{"compound": "low-density amorphous structure of InGaZnO4 at 5.24 grams per cubic centimetre", "system": "O atom (bonded to 2 In and 1 Ga; 2.87 Å from the defect) at an O vacancy holding two H (charge 0; as two H on metals; the missing O was bonded to 2 In and 2 Zn; nearest metals Zn at 2.1 Å, In at 2.2 Å, Zn at 2.6 Å, In at 3.2 Å and Ga at 3.4 Å)", "method": "HSE06 on r²SCAN geometries", "remark": "such values missed their lab check; a learned potential made the glass; includes a lasting rearrangement of the glass", "¹⁷O quadrupole coupling C_Q (eQV_zz/h) [MHz]": 5.97}